First-principles data

- a-InGaZnO4 (6.9 OH/nm²), band of the bend of OH bonded to Ga and In (one mode per cell) at the reacting site after the step O-H* + O-SiMe2(NMe2)* → (O)2SiMe2* + HNMe2 (earlier: SiMe2(NMe2)2 binds at O-H and loses NMe2 as HNMe2), simulation cell of 1.2 nm²: rev-vdW-DF2 (remark: not checked against measurements; one small patch, and a learned potential made the glass; the product may have lower forms) infrared intensity I⊥ (per cell, field perpendicular to the surface plane) 0.8 km/mol